Computed values

KHgPuSe3 (Cmcm) by r2SCAN+rVV10 → enthalpy of formation -1.29 eV/atom
LaAsO (P2_1/m) by DFT-r2SCAN → free-carrier plasma energy without interband screening 2.08 eV, smallest eigenvalue of the unscreened plasma frequency tensor 0.36 eV, lowest plasmon energy ħω_pl 14.11 eV, solar-weighted absorptance of an optically thick sample 68 %, visible light transmission (VLT) through a 10 nm film 79 %, width of the hyperbolic region 0.93 eV
NaBaYCl6 (P-31c) by r2SCAN+rVV10 shifted to the HSE06 gap → lowest photon energy with direct absorption coefficient α_dir ≥ 1 μm⁻¹ 6.77 eV, computed excess of the optical onset over the energy gap 0.08 eV, lowest photon energy with direct absorption coefficient α_dir ≥ 10 μm⁻¹ 6.87 eV, α_dir(589 nm) 0.00 per μm, ideal solar cell efficiency for a 0.5 μm thick absorber with direct absorption only 0.0 %
LuAgPb (P-62m) by DFT-HSE06 → computed E_gap with SO coupling 0.00 eV